Formula  Symmetry  System  Method  Remark  Bulk modulus [GPa]  expt.
ordered Mg₀.₅Cd₀.₅S₀.₇₅Se₀.₂₅  P4/mmm  -  MACE-MPA-0 (machine-learned potential)  -  71  -
Y₃CuSe₆  P-1  -  N12  -  50  -
FeCo₃Ni₃  Cm  -  MACE-MPA-0 (machine-learned potential)  -  196  -
ScPb₂TaO₆  P2₁/c  -  PBEsol  -  169  -
Ta₇Cr  R-3m  -  SevenNet-l3i5 (machine-learned potential)  -  200  -
CsKSb₃  Fmmm  -  PET-MAD-S 1.6 (machine-learned potential)  -  11  -
NiAgAs  F-43m  -  PBEsol  -  125  -
Sr₂Ir  I4/mcm  -  PBEsol  -  45  -
LaNi₄Pb  Cmmm  -  MACE-MPA-0 (machine-learned potential)  -  104  -
Ca5N2SeS  Cm  -  SevenNet-0+D3(BJ) (machine-learned potential)  -  60  -
CaTiIrAl  F-43m  -  PBEsol  -  132  -
ordered Mg₀.₂Hg₀.₈S₀.₈Se₀.₂  Imm2  -  PBEsol  -  58  -
BaSr₂O₃  C2/m  -  PBEsol  -  87  -
PbNbS3  Pm-3m  -  PBEsol  -  97  -
Lu₃InO₆  R-3  -  SevenNet-0 (machine-learned potential)  -  147  -
Na₂BeSnP₂  P3m1  -  PBEsol  -  42  -
tristrontium diarsenide  P-3m1  -  PET-OMat-S (machine-learned potential)  doubtful: it relaxed to a cell whose proportions differ from the given one's by over 8%  27  -
Ir6Pt  C2/m  -  HSE06  -  379  -
ordered In₀.₇₅Ga₀.₂₅Te₀.₂₅Se₀.₇₅  R3m  -  PET-OMat-S+D3(BJ) (machine-learned potential)  -  27  -
ScRh  P4/mmm  -  r2SCAN  -  150  -
BaCa₂Sn₄  Immm  -  PBEsol  -  38  -
TiZnIn2  P4/mmm  -  SevenNet-l3i5 (machine-learned potential)  -  72  -
Cd6S2SeTe3  P3m1  -  Stillinger-Weber (force field)  -  48  -
Ta₃Ag  Cmmm  pressurized to 8 GPa  PBEsol  -  219  -
α-germanium  -  -  PET-OMat-S (machine-learned potential)  -  56  bulk modulus = 76.8 GPa
AgNa2Cl3  P-3m1  -  PBEsol  -  34  -
ordered Ga₀.₅Al₀.₅BAs₂  P1  -  PET-OMat-S (machine-learned potential)  -  86  -
ordered Ga₀.₂₅In₀.₂₅Al₀.₅N  C2/m  -  PET-OMat-S (machine-learned potential)  -  208  -
YSiO  R-3m  -  PBEsol  -  114  -
Na5BiO5  C2/m  -  SevenNet-0 (machine-learned potential)  -  58  -
In₃Ga₃S₂Te₄  Cm  -  MACE-MPA-0+D3(BJ) (machine-learned potential)  -  22  -
Mo₂RuCo  P4/mmm  -  MACE-MPA-0 (machine-learned potential)  -  267  -